Computed values

With MS-PBEl, we obtain for the (010) facet of V-Cr compound V4Cr3 in Cm (4.3 Å thick film) (remark: doubtful: it includes the strain energy of another functional's geometry) a surface energy of 3.25 J m-2.